Computed values

crystal & system & functional & remark & E_seg at the most favorable segregation site, relative to a substitutional site in bulk Ru (negative if bound) [eV] \\
\hline
interfacial Mg in the Ru(0001)/N-TiN(111) coincidence interface (N-terminated TiN) & solute coverage 1 atom per 1.01 nm², 16:13 coincidence cell, 13.9° rotation, TiN strained 0.3% and 0.3% & r²SCAN & not checked against measurements; an idealized interface, with no sites tried inside the TiN & -2.14 \\
Sn in the Σ7 (0001) twist grain boundary of HCP Ru & solute coverage of one atom per 1.33 nm² & GGA-PBEsol & the same calculation in r2SCAN missed its lab check & -0.78 \\